Calculated properties

DFT-PBE gives Hf1 O6 Pb2 Ti1 [I4/m, #87] a V/N of 13.3 Å3/atom.